Computed values

[DFT-r2SCAN] ZnPt4Y (F-43m): real part of the dielectric function at 633 nm = 2.7, ε2 at 633 nm = 24